DFT-r2SCAN gives Cu2SiO3 (C2) a ΔE_f of -1.7 eV atom⁻¹.

DFT-r2SCAN predicts that the (100) surface of TaNb7Mn16Sn8 (I4mm) has a surface formation energy of 1.4 J/m^2.

DFT-r2SCAN gives IrSiO4 (Cmmm) a ΔE_f of -1.9 eV atom⁻¹.

DFT-r2SCAN predicts that ZnSiO3 (zinc metasilicate) (R-3) has a total magnetic moment per atom of 0.0 Bohr magnetons per atom.

DFT-r2SCAN gives Ca2MgBe6Al3P9 (P63) a D_calc of 2.40 g/cm³, a decomposition energy (negative if stable) of 107 meV per atom and a cohesive energy E_c of 3.98 eV atom⁻¹.

the learned potential PET-MAD, at its own relaxed structure and not DFT's gives SrCu5F4 (Cm) a volume after relaxation with a machine learning potential of 13.14 Å³/atom, an E_f (MLIP energies, MLIP-relaxed geometries) of -1.658 eV atom⁻¹ and a ΔE_MLIP vs. competing phases (all phases MLIP-relaxed) of 132 meV per atom.

r2SCAN+rVV10 gives Ga3S4 (Imm2) a D_calc of 3.22 g/cm³, a decomposition energy (negative if stable) of 76 meV per atom and a cohesive energy E_c of 3.79 eV atom⁻¹.

DFT-r2SCAN gives IrAg (P4/nmm) a ΔE_f of 0.0 eV atom⁻¹.

r2SCAN+rVV10 gives Th2ReTe (R-3m) a modulus of elasticity in shear of 38.5 GPa and a Young's modulus of 101 GPa.

r2SCAN+rVV10 gives a (10-10) slab of AsF5 (arsenic pentafluoride) (R32) (remark: perhaps lowered by a distortion) a surface formation energy of 0.1 J/m^2.

DFT-r2SCAN predicts that NaCaAs (P4/nmm) has a ΔE_f of -1.0 eV atom⁻¹.

When LiBO2 (phase not stated) is measured, the density is 2.18 g/cm³ (298 K, monoclinic). DFT-r2SCAN predicts that LiBO2 (I-42d) has a D_calc of 2.90 g/cm³, a decomposition energy (negative if stable) of -25 meV per atom and a cohesive energy E_c of 5.92 eV atom⁻¹.

DFT-r2SCAN gives MnPdGa4 (P42/mmc) a cell volume per atom of 16 Å³/atom.

r2SCAN+rVV10 predicts that AgBi2Te4 (P-3m1) has a D_calc of 7.54 g/cm³, a decomposition energy (negative if stable) of 41 meV per atom, a cohesive energy E_c of 2.78 eV atom⁻¹ and an electronic DOS g(E_F) of 0.38 per eV per atom.

DFT-r2SCAN predicts that ZrW (Imma) has a cell volume per atom of 19 Å³/atom.

DFT-r2SCAN gives Ca3Ru (C2/m) a D_calc of 2.67 g/cm³, a decomposition energy (negative if stable) of 7 meV per atom, a cohesive energy E_c of 3.13 eV atom⁻¹ and an electronic DOS g(E_F) of 0.68 per eV per atom.

DFT-r2SCAN predicts that Be13C5N2 (P4/mmm) has a ΔE_f of -0.5 eV atom⁻¹.

r2SCAN+rVV10 gives RbGdCdSe3 (Cmcm) a spin-spiral stabilization energy relative to the most stable collinear configuration of 0.0 meV per magnetic atom, an angular deviation δθ from collinearity for the nearest twisted spin pair in the magnetic spiral of 0.00 deg and a spin rotation per unit length along the spiral propagation direction of 0 ° per nm.

r2SCAN+rVV10 predicts that GaNbMoO7 (P-1) has a ΔE_f of -2.4 eV atom⁻¹.

r2SCAN+rVV10 predicts that CsScO2 (I-42d) has a modulus of elasticity in shear of 18 GPa and a Young's modulus of 49 GPa.

r2SCAN+rVV10 predicts that NiAlAsSe (P3m1) has a ΔE_f of -0.6 eV atom⁻¹.

r2SCAN+rVV10 predicts that NiSn2Te3 (P-3m1) has a cell volume per atom of 27 Å³/atom.

r2SCAN+rVV10 gives Mg3BiAs2P (P63mc) a ΔE_f of -0.5 eV atom⁻¹.

r2SCAN+U gives the (100) AgFe4F14 surface (P21/m) (remark: may be polar) a surface formation energy of 1.0 J/m^2.